{"formula": "WPt2Ni2", "sg": "No. 12", "case": "neutral Ni vacancy, relative to the pure elements, supercell of 30 atoms", "xc": "r2SCAN+rVV10", "formation energy [eV]": 1.6}